Ag<sub>4</sub>Zn<sub>2</sub>Si<sub>2</sub>Se<sub>3</sub>S<sub>5</sub> [No. 1]
functional: r²SCAN
distance from Ag to its farthest first-shell neighbor: 2.758 Å

Ca<sub>2</sub>Au<sub>3</sub>Si [No. 25]
functional: HSE
formation enthalpy: -0.6 eV/atom